First-principles data

clean GaN(10-10), reaction AlCl3(g) → AlCl2* + Cl* (dissociative adsorption; AlCl2 goes to the N atom and Cl to the Ga atom) at two top atoms that surface each other across a trough (bare Ga and bare N), 1.32 nm² cell
functional: r2SCAN+rVV10
remark: this method missed its lab check on barriers
E_a (relative to the adsorbed state): 0.26 eV
saddle-point energy relative to the separated reactants: -3.17 eV
barrier for the back reaction out of an intermediate: 0.15 eV